crystal, symmetry, method, GH [GPa], Hill-averaged Young's modulus [GPa], C11 [GPa], C12 [GPa], C13 [GPa], C33 [GPa]
Ti2ZnAl3 intermetallic, No. 194, PET-OMAD-S (machine-learned potential), 78.64, 191.1, 225.3, 46.84, 61.52, 214.8
MgNi2Ga intermetallic, No. 123, MACE-MPA-0 (machine-learned potential), 40.06, 107.0, 126.8, 106.1, 94.67, 134.8